Simulation summary

cubic GeTe
functional: GW (G₀W₀@PBE)
remark: doubtful: the step to a band edge, which was taken from another method's bands, may not hold here
calculated direct gap E$_g$,dir: 0.352 eV